DFT results

Formula  Space group  Case  Method  Cell parameter a [Å]  Cell parameter along the c axis [Å]  Density [g/cm³]  Average nearest-neighbor distance ⟨dNN⟩ [Å]  Shortest S–X distance (X in the first shell) [Å]  Distance from S to its farthest first-shell neighbor [Å]
S3TeTi2  #156  +1% isotropic strain within the (0001) plane  PBE+D3(BJ)  3.397  12.18  4.359  2.489  2.375  2.464